[vdW-DF] TiO3 (space group R-3c), using the IrO3 cell parameters (remark: doubtful: a missing or small moment may come from starting with too little spin, or none): density of states within about 0.4 eV of the Fermi level = 1.355 states/eV per atom, largest spin moment on one atom = 0.000 μB
[GGA-PBEsol] Pd2CaP4 (space group I4/mmm): volume = 18.6 Å³/atom
[HSE06 hybrid DFT] CdScLaLi (space group F-43m): volume = 26.1 Å³/atom
[GGA-PBEsol] CaMg3Sc2Ag6 (space group I4mm): longitudinal speed of sound in a polycrystal = 4.013 km/s, transverse speed of sound in a polycrystal = 1.909 km/s, elastic Debye temperature = 237.9 K
[r²SCAN+SOC] AuTa4 (space group I4/m): volume = 17.8 Å³/atom
[r2SCAN meta-GGA] HgAgPO4 (space group Pc): volume = 15.6 Å³/atom
[SCAN0] disodium hexafluorotitanate (space group P-31m): calculated band gap = 8.36 eV
[r2SCAN meta-GGA] ZnV2Nb3 (space group Cmmm): density = 7.833 g/cm³, mean distance to the nearest neighbour = 2.719 Å, lattice constant a = 4.364 Å, lattice constant b = 13.14 Å, lattice constant c = 3.296 Å, mean distance from V to its 8 nearest neighbours = 2.733 Å
[PET-OMat-S+D3(BJ) (machine-learned potential)] IrPSe (space group Pmn21): volume = 16.9 Å³/atom
[r2SCAN meta-GGA] Al5Cu4Rh (space group P4/mmm): density of states within about 0.2 eV of the Fermi level = 0.293 states/eV per atom
[HSEsol] PtSnHf2Se8 (space group P3m1): calculated band gap = 0.66 eV
[GGA-PBEsol] γ-dimagnesium silicate, -2.4% (001) biaxial strain: static dielectric constant = 7.7; vs observed: unstrained Mg2SiO4 (forsterite, Pnma): static permittivity = 6.22 (298 K, at 1 MHz)